First-principles data

ordered Na2S0.5Se0.5 (P4/mmm) by DFT-LDA -> energy of formation -1.11 eV/atom
YAu2Si2 (I4/mmm) by HSE06 hybrid DFT -> energy of formation -0.61 eV/atom
Rb2HfCl2I4 (C2/m) by vdW-DF-cx -> energy of formation -1.85 eV/atom
CaPtAuIn (R3m) by HSE06 hybrid DFT (remark: doubtful: it includes the strain energy of another functional's geometry) -> energy of formation -0.69 eV/atom
Ti2SiMoC4 (P3m1) by PET-OMat-S (machine-learned potential) -> energy of formation 0.01 eV/atom
ilmenite-type zinc tin trioxide by WC -> energy of formation -1.59 eV/atom
SrV2PdO8 (P-3) by SOGGA11 (remark: doubtful: it includes the strain energy of another functional's geometry) -> energy of formation -1.70 eV/atom
ordered Sc0.25In0.25Al0.5N (P-4m2) by BLYP -> energy of formation -1.09 eV/atom
PtSe (P42/mmc) by r2SCAN meta-GGA -> energy of formation -0.38 eV/atom
InSn2 (I4/mmm) by DFT (PBEsol) (remark: doubtful: it relaxed to a cell whose proportions differ from the given one's by over 8%) -> energy of formation -0.01 eV/atom
Ti5MoN6 (P-3m1) by DFT-LDA (remark: doubtful: it includes the strain energy of another functional's geometry) -> energy of formation -1.91 eV/atom
ordered Cd0.8Zn0.2S0.8Se0.2 (R3m) by r2SCAN meta-GGA -> energy of formation -0.83 eV/atom
silver(I) perrhenate (AgReO4) (I-4) by DFT (PBEsol) -> energy of formation -1.17 eV/atom; vs lab value: AgReO4 (I41/a): formation enthalpy = -176 kcal/mol (298 K)
MgPbS2 (C2/m) by optB88-vdW (remark: doubtful: it includes the strain energy of another functional's geometry) -> energy of formation -1.15 eV/atom
Al3InSb4 (P-43m) by LAK -> energy of formation -0.26 eV/atom
Zn3AsBr3 (Pm) by r²SCAN+D3(BJ) -> energy of formation -0.84 eV/atom